First-principles data

Within HSEsol, Zn2SeTe [P3m1] is found to have a calculated energy band gap of 1.26 eV. Experiment gives ZnSe0.5Te0.5 (alloy, F-43m) a band gap of 2.12 eV.